Computed values

transition-state theory on r²SCAN+rVV10 predicts that the reaction N-H* + Ru(tmm)(CO)3 → N-Ru(CO)3(tmm·H)* (Ru(tmm)(CO)3 = tricarbonyl(trimethylenemethane)ruthenium) at a full inhibitor layer of benzotriazole (bound by benzotriazole + NH2* → C6H4N3* + NH3; 3.4 per nm²) on amorphous Si$_3$N$_4$, surface groups: 4.3 NH$_2$/nm² + 4.3 NH/nm² (10 Pa gas pressure, 1.16 nm² cell) (remark: not checked against measurements; a higher saddle may lie on the way; from a constrained structure, not a true saddle; its edge-sharing tetrahedra may be unusually reactive; one patch of a glass that a learned potential made; the slab has a lower form; the true top may be higher; with estimated vibrations) has an activation energy of the reaction from the adsorbed state, from the local Arrhenius slope at 250 °C of 2.89 eV, a log₁₀ of the Arrhenius prefactor for the surface reaction starting from the adsorbed state, in s⁻¹, at 250 °C of 13.2, a log10 of the forward rate constant from the adsorbed state (s⁻¹) at 250 °C of -14.7, a log10 of the reverse rate constant in s⁻¹ at 250 °C of 7.1 and a log10 of the site-normalized forward reaction rate in s⁻¹ at 250 °C, treating the reaction as irreversible of -23.3. transition-state theory on r²SCAN+rVV10 predicts that the reaction N-H* + Ru(EtCp)2 → N-Ru(EtCp)* + EtCpH (Ru(EtCp)2 = bis(ethylcyclopentadienyl)ruthenium) on NH-functionalized TiN(111) with all sites of the next N plane taken by NH (10 Pa gas pressure, 0.93 nm² cell) (remark: this method missed its lab check on sticking probabilities; a structure isn't fully relaxed; crowded by its periodic images; the path was followed in a higher electronic state) has an activation energy of the reaction from the adsorbed state, from the local Arrhenius slope at 250 °C of 3.08 eV, a log₁₀ of the Arrhenius prefactor for the surface reaction starting from the adsorbed state, in s⁻¹, at 250 °C of 13.8, a log10 of the forward rate constant from the adsorbed state (s⁻¹) at 250 °C of -15.9, a log10 of the reverse rate constant in s⁻¹ at 250 °C of 3.2 and a log10 of the reactive sticking coefficient at 250 °C of -24.6. transition-state theory on rev-vdW-DF2//r²SCAN+rVV10 predicts that the reaction C4H4N* + H2O → pyrrole + OH* at a full inhibitor layer of pyrrole (bound by pyrrole + OH* → C4H4N* + H2O; 3.3 per nm²) on amorphous HfO2 with 6.7 OH per nm² (1.19 nm² cell, gas at 10 Pa) (remark: r2SCAN+rVV10 missed its lab check on layers' densities and losses; a higher saddle may lie on the way; one patch of a glass that a learned potential made) has an activation energy of the reaction from the adsorbed state, from the local Arrhenius slope at 250 °C of 0.54 eV, a log10 of the forward rate constant from the adsorbed state (s⁻¹) at 250 °C of 6.9, a log10 of the reverse rate constant in s⁻¹ at 250 °C of 4.8 and a log10 of the reactive sticking coefficient at 250 °C of -1.6. transition-state theory on optB88-vdW//r²SCAN+rVV10 gives the reaction RuCp2 → C10H9Ru* + H* (by C-H scission; RuCp2 = bis(cyclopentadienyl)ruthenium) at a full inhibitor layer of acetylacetone (enol) (bound by Hacac → C5H7O2* + ½ H2; 2.5 per nm²) on bare Ru(0001) (1.57 nm² cell, gas at 10 Pa) (remark: not checked against measurements; the inhibitors move aside, over an unknown barrier; with estimated vibrations) an activation energy of the reaction from the adsorbed state, from the local Arrhenius slope at 250 °C of 1.27 eV, a log10 of the forward rate constant from the adsorbed state (s⁻¹) at 250 °C of -0.1, a log10 of the reverse rate constant in s⁻¹ at 250 °C of 10.2 and a log10 of the reactive sticking coefficient at 250 °C of -8.4. transition-state theory on optB88-vdW//r²SCAN+rVV10 gives the reaction HfCl4 → HfCl3* + Cl* at a full inhibitor layer of acetylacetone (enol) (bound by Hacac → C5H7O2* + ½ H2; 2.7 per nm²), less one molecule per cell, on bare (111) face of copper (10 Pa gas pressure, 1.48 nm² cell) (remark: not checked against measurements; its electronic state is in doubt; with estimated vibrations) an activation energy of the reaction from the adsorbed state, from the local Arrhenius slope at 250 °C of 1.05 eV, a log10 of the forward rate constant from the adsorbed state (s⁻¹) at 250 °C of 3.0 and a log10 of the site-normalized forward reaction rate in s⁻¹ at 250 °C, treating the reaction as irreversible of 3.0. transition-state theory on HSE06-D3(BJ)//r²SCAN+rVV10 predicts that the reaction O-H* + Si2H6 → O-SiH3* + SiH4 on a-Al$_2$O$_3$ slab with 7.2 surface OH per nm² (10 Pa gas pressure, 1.11 nm² cell) (remark: r2SCAN+rVV10 missed its lab check on sticking probabilities; includes a surface proton's move; one patch of a glass that a learned potential made; other bonds change too; the slab has a lower form) has an activation energy of the reaction from the adsorbed state, from the local Arrhenius slope at 250 °C of 0.85 eV and a log10 of the forward rate constant from the adsorbed state (s⁻¹) at 250 °C of 3.4. transition-state theory on rev-vdW-DF2//r²SCAN+rVV10 gives the reaction HfCl4 → HfCl3* + Cl* at a full inhibitor layer of acetylacetone (enol) (bound by Hacac → C5H7O2* + H*; 2.6 per nm²), less one molecule per cell, on bare TiSi$_2$ (C54) (001) (10 Pa gas pressure, 1.57 nm² cell) (remark: not checked against measurements; from a constrained structure, not a true saddle; the slab has a lower form; with estimated vibrations) an activation energy of the reaction from the adsorbed state, from the local Arrhenius slope at 250 °C of 0.40 eV, a log10 of the forward rate constant from the adsorbed state (s⁻¹) at 250 °C of 9.2, a log10 of the reverse rate constant in s⁻¹ at 250 °C of 11.5 and a log10 of the site-normalized forward reaction rate in s⁻¹ at 250 °C, treating the reaction as irreversible of 4.1. transition-state theory on optB88-vdW//r²SCAN+rVV10 gives the reaction O-H* + Ru(EtCp)2 → O-Ru(EtCp)* + EtCpH (Ru(EtCp)2 = bis(ethylcyclopentadienyl)ruthenium) at a full inhibitor layer of 2,2,6,6-tetramethyl-3,5-heptanedione (enol) (bound by Hthd + OH* → C11H19O2* + H2O; 1.4 per nm²), less one molecule per cell, on amorphous SiO2 with 4.1 OH per nm² (1.45 nm² cell, gas at 10 Pa) (remark: not checked against measurements; one patch of a glass that a learned potential made; the slab has a lower form; with estimated vibrations) an activation energy of the reaction from the adsorbed state, from the local Arrhenius slope at 250 °C of 1.42 eV, a log10 of the forward rate constant from the adsorbed state (s⁻¹) at 250 °C of -0.4, a log10 of the reverse rate constant in s⁻¹ at 250 °C of 4.2, an Arrhenius desorption energy E$_{des}$ of the gaseous product, T = 250 °C of 2.16 eV, a log10 of the rate coefficient for desorption of the gaseous product in s⁻¹ at 250 °C of -5.3 and a log10 of the site-normalized forward reaction rate in s⁻¹ at 250 °C, treating the reaction as irreversible of -2.4.